DFT results

When orthorhombic In₅Pd₆Y (Cmmm) is calculated with r²SCAN, the real part of the dielectric function at 633 nm is -5.1 and the imaginary permittivity ε″ at 633 nm is 14.

When monoclinic Pd₂RhBa₈ (C2/m) is calculated with r²SCAN+rVV10, the average volume per atom is 47.4 Å3/atom.

When monoclinic Ta₃SCl₇ (Cm) is calculated with r²SCAN+rVV10, the electron effective mass me* at 4° from c is 3.2 mₑ, the electron m* (∥ b) is 4.0 mₑ and the electron eff. mass (4° off the (100) normal) is 4.4 mₑ.

When hexagonal Cu₉Mn₃Gd₂P₇ (P6̄) is calculated with r²SCAN, the 450 nm reflectance is 46 %, the 550 nm reflectance is 49 %, the 633 nm reflectance is 50 % and the 650 nm reflectance is 50 %.